With r2SCAN+rVV10, we obtain for foordite tin niobate a density of 5.74 g cm⁻³, a ΔE vs. competing phases of -34 meV atom⁻¹ and an E_coh per atom of 6.40 eV/atom.